* bare α-Al2O3(0001), surface Al atom (bonded to 3 O, and to F of the adsorbate; 0.2 Å above the adsorbate-free surface's top heavy atom) beside intact adsorbed CHF3, coverage 0.73 per nm²: PBEsol ΔSCF on r2SCAN+rVV10 geometries (remark: its lab check passed, but had no case like this) core-level Al 2p3/2 binding-energy shift (relative to the substrate's own line) 0.44 eV